{"compound": "ScMgRhSn", "space_group": "F-43m, no. 216", "system": "(100) slab", "method": "DFT (PBEsol)", "surface energy [J/m2]": 1.03}
{"compound": "spinel ZnGa2O4", "space_group": "Fd-3m", "system": "(110) surface", "method": "r2SCAN meta-GGA", "surface energy [J/m2]": 1.65}
{"compound": "Mo3S3Br", "space_group": "R-3, no. 148", "system": "(11-23) slab", "method": "r2SCAN+rVV10", "surface energy [J/m2]": 0.66}
{"compound": "Lu3GeS2", "space_group": "Immm, no. 71", "system": "(103) slab", "method": "r2SCAN meta-GGA", "surface energy [J/m2]": 0.77}
{"compound": "In7B6Se6", "space_group": "R-3, no. 148", "system": "(0001) slab", "method": "r2SCAN meta-GGA", "surface energy [J/m2]": 0.14}
{"compound": "Y2PtO5", "space_group": "C2/m", "system": "(001) surface", "method": "DFT (PBEsol)", "remark": "may be polar", "surface energy [J/m2]": 1.43}
{"compound": "MgTiNi2Bi2", "space_group": "I-42d, no. 122", "system": "(110) slab, no spin", "method": "r2SCAN meta-GGA", "surface energy [J/m2]": 1.21}
{"compound": "Rb2SnCl2F2", "space_group": "Pnma, no. 62", "system": "(021) slab", "method": "r2SCAN+rVV10", "surface energy [J/m2]": 0.20}